MACE-MPA-0 (machine-learned potential) predicts that KSeO2F (P21/m) (remark: without LO-TO splitting) has a top optical phonon of 843 cm-1. GFN1-xTB (tight binding) predicts that GeSi2C3 (Cm) ((001) biaxial strain, ε∥ = +2%, ε⊥ = 0) has an energy relative to the unstrained cell of 13.03 meV/atom and a mean in-plane stress, positive in tension of 8.362 GPa. rev-vdW-DF2 gives ZrTaRu2 (P4/mmm) (remark: without LO-TO splitting) a top optical phonon of 207 cm-1. r2SCAN meta-GGA gives Zr2Zn2Al3In (Fmmm) a density of 6.017 g/cm³, a mean distance to the nearest neighbour of 2.901 Å, a lattice constant a of 8.202 Å, a lattice constant b of 8.209 Å, a lattice constant c of 8.344 Å and a mean distance from Al to its 12 nearest neighbours of 2.918 Å. optB88-vdW predicts that tetragonal SrHfO3 (I4/mcm) (+1.5% (110) biaxial strain) has a volume of 14.0 Å³/atom. rVV10 predicts that VMoSSe3 (P3m1) (in the TaMoSSe3 lattice) has a lowest optical phonon at the zone centre (negative if imaginary) of 20.41 cm⁻¹. DFT (PBEsol) predicts that TiCu2Ni2 (I4/mmm) (in the TiCu2Al2 lattice) has a net moment of 0.30 μB/atom. DFT-LDA predicts that NaClF6 (R-3) (remark: doubtful: it relaxed to a cell whose proportions differ from the given one's by over 8%) has a bulk modulus of 39 GPa. RPA@r2SCAN gives TaRu2Ti (Fm-3m) an energy of formation of -0.54 eV/atom. GFN1-xTB (tight binding) gives zinc-blende AlP (-2.4% (111) biaxial strain) an energy relative to the unstrained cell of 12.44 meV/atom and a mean in-plane stress, positive in tension of -4.055 GPa. vdW-DF3-opt2 gives Ta6CN2 (P312) a volume of 13.4 Å³/atom. DFT (PBEsol) predicts that InGa2P3 (C2/m) (remark: without LO-TO splitting) has a top optical phonon of 456 cm-1.